Calculated properties

r2SCAN + T-matrix and Boltzmann transport gives Ir$_{\mathrm{Si}}$ in 4H-carborundum (4H polytype, Si(h) site, q = +1, no phonon-carrier scattering, defect concentration 1×10²⁰ cm⁻³, directionally averaged) (remark: this method missed its lab check on dopants that give free carriers; the defect's scattering is probably a little low) a LTC at room temperature with the defect modelled solely by changes in interatomic force constants of 312 W m⁻¹ K⁻¹.
r2SCAN + Boltzmann transport with a constant mean free path predicts that SrAu$_{3}$In$_{3}$ (space group Pmmn) (structure optimized with r2SCAN, axes chosen so that c > b > a) (remark: not checked against measurements) has a transverse orbital magnetoresistance Δρ/ρ at Bλ = 100 T nm (averaged over three axes) of 4.3 %, a transverse orbital magnetoresistance Δρ/ρ at Bλ = 1000 T nm (averaged over three axes) of 78 %, an orbital Δρ/ρ (B ∥ I, three-axis average, Bℓ = 100 T nm) of 2.8 % and an orbital Δρ/ρ (B ∥ I, three-axis average, Bℓ = 1000 T nm) of 31 %.
harmonic transition-state theory on rev-vdW-DF2 predicts that the surface reaction CH$_{2}$CC_ads → CHCC_ads + H_ads on single-crystal Cu(111) (remark: this method missed its lab check on barriers) has a log10 k$_{fwd}$ (s⁻¹) at 200 °C of -0.6, a log10 k$_{fwd}$ (s⁻¹) at 300 °C of 1.7, a log10 k$_{fwd}$ (s⁻¹) at 400 °C of 3.4 and a base-10 logarithm of the per-site reverse rate constant in s⁻¹ at 300 °C and unit coverages of 7.4.
r2SCAN+rVV10 predicts that antipolar orthorhombic (Pbca) ZrO2 with Nd on 12.5% of the cation sites and compensating vacancies on 3.12% of the O sites (stress-free, one quasi-random Zr28Nd4O62 cell) (remark: not checked against measurements) has a shortest cell edge in the pseudocubic setting of 5.121 Å, an intermediate pseudo-cubic cell parameter of 5.172 Å and a long-axis lattice parameter of the pseudocubic cell of 5.256 Å.
ωB97M-V without VV10//ωB97X-D3(BJ) predicts that gaseous Nb(OEt) (name: ethoxoniobium) (remark: not checked against measurements) has a mean static electronic polarisability of 17.6 Å^3.
B3LYP-D4/C-PCM gives the breaking of the silicon-silicon bond in Si(OH)F$_{2}$-SiH$_{3}$ (a molecular model of silicon) by the F⁻ ion in water (3 additional explicit H₂O, etchant at 1 mol L⁻¹, associative reaction path) (remark: this method missed its lab check) a free energy difference at 25 °C between the two points that fix the ωB97M-V barrier (upper minus lower) of 87.5 kJ/mol.
scalar-relativistic PBE0 predicts that the Xe–Tl pair (neutral atoms, isolated) (lowest-energy electronic solution found, head-on encounter, energy as E$_{CM}$) (remark: not checked against measurements) has an internuclear separation at closest approach for E = 300 eV of 1.055 Å, an internuclear separation at closest approach for E = 1000 eV of 0.789 Å and an internuclear separation at closest approach for E = 3000 eV of 0.578 Å.
r2SCAN+rVV10 predicts that atomic H adsorbed on Si(100)-(2×1), with one OH and one H on each dimer, and every OH on the same side of the row (adsorbate density 0.85 nm^-2) (remark: a bond of the surface opens) has a shortest bond from adsorbate H to surface Si of 1.49 Å.
r2SCAN predicts that an H atom (neighbours In at 2.00 Å (which has 4 O), In at 2.01 Å (5 O), In at 2.32 Å (4 O); nearest O at 2.64 and 2.70 Å) at interstitial H (charge -1; as H on metal; nearest metals In at 2.0 Å, In at 2.0 Å, In at 2.3 Å, Zn at 3.0 Å and Zn at 3.0 Å) in amorphous In-Ga-Zn oxide (In:Ga:Zn = 4:2:3) (remark: such values missed their lab check, which had only other elements; a learned potential made the glass; usually not the lowest form at this charge; includes a lasting rearrangement of the glass) has a C_Q(²H) of 0.039 MHz and a quadrupolar asymmetry parameter η$_{Q}$ of 0.59.
LC-ωPBE-D3(BJ)/SMD//B3LYP-D4 gives the Ge(SiH$_{3}$)F$_{2}$-SiH$_{3}$ + H$_{2}$O$_{2}$ reaction in water (Ge–Si bond oxidation, cluster model of SiGe) (stepwise oxidation mechanism, 3 additional explicit waters, etchant concentration 1 mol/L) (remark: this method missed its lab check; ωB97M-V's barriers for Ge and SiGe are far above those from measured etch rates) a Gibbs free energy of activation ΔG‡ at 25 °C for the greatest climb from the reactants or any previously reached minimum of 110.5 kJ/mol and a decadic logarithm of the Eyring–Polanyi rate per bond in s⁻¹ at 25 °C with etchant at 1 mol dm⁻³ of -6.6.
rev-vdW-DF2//r2SCAN+rVV10 predicts that an inhibitor layer of N,N-dimethylaniline (bound by PhNMe2 → C8H10N* + ½ H2) on bare Mo(110) surface (1.54 nm² periodic slab model) (remark: r2SCAN+rVV10 missed its lab check on layers' densities and losses) has an areal density at saturation (limit: no sites left, or further molecules bound more than 2.0 eV less strongly than the first) of 2.0 molecules per nm².
HSE06-D3(BJ)//r2SCAN+rVV10 predicts that trimethylgallium adsorbed on a full inhibitor layer of (dimethylamino)trimethylsilane (bound by SiMe3(NMe2) + H* → SiC3H9* + C2H7N; 2.7 per nm²), less one molecule per cell, on amorphous Al$_{2}$O$_{3}$ with 7.2 OH/nm² (1.11 nm² periodic slab model) (remark: not checked against measurements; one patch of a glass that a learned potential made; the slab has a lower form) has an energy of molecular adsorption, with negative values meaning bound of -1.31 eV.
r2SCAN-D4//PBE0-D3(BJ) predicts that the gas-phase reaction SiH2(CO) → SiH2 + CO (remark: not checked against measurements) has a bond dissociation enthalpy, ΔH_298 of 151.3 kJ/mol.
transition-state theory on r2SCAN+rVV10 predicts that the reaction Si-CH3 + H2 → Si-H + CH4 of one molecule with one Si-CH3 bond in organosilicate glass (SiCOH) in porous form (methyl:Si = 2:3, cell formula Si$_{27}$C$_{18}$O$_{45}$H$_{54}$) (single typical site: bond length 1.84 Å, Si under attack with 3 O and 1 C neighbors, departing C with 3 H and 1 Si neighbors and angles to the bond of 111°, 111° and 112°) (remark: not checked against measurements; the glass is a bond-switching model; other bonds change too; may be several orders of magnitude too high; no tunnelling or back reaction) has a log₁₀ k (k in s⁻¹, from the reactant complex, 25 °C) of -41.8 and a log10 per-bond rate (s⁻¹, equilibrated with 1 bar of gas, 25 °C) of -44.0.
RPBE on rescaled r2SCAN geometries gives a freestanding 1.03-nm-thick (110)-oriented thin film of PtAl (space group P2$_{1}$3) (conduction along [001] at 300 K, slab of 18 atomic layers cleaved to leave Al 0.65 Å above the underlying Al/Pt plane on each face) (remark: not checked against measurements) a width-normalised Sharvin conductance G$_{Sh}$/W of 4.97 G₀/nm, an area-normalized ballistic conductance of 0.367 ×10¹⁵ S/m², a ratio of ballistic conductance per cross-sectional area to that of the bulk of 1.58 and a relative conductivity σ/σ$_{bulk}$ (constant-τ approximation, same τ for both) of 1.25.
r2SCAN predicts that MgO (magnesium monoxide) (space group Fm$\bar{3}$m) (sheared along [100] on (001), cell otherwise free to relax) has a volumetric strain at a shear strain of 1.4% of 0.0 %, a volumetric strain at a shear strain of 3.5% of 0.0 %, a volumetric strain at a shear strain of 7% of 0.0 %, a volumetric strain at a shear strain of 10.5% of 0.1 %, a volumetric strain at a shear strain of 14% of 0.3 % and a volumetric strain at a shear strain of 17.5% of 0.8 %.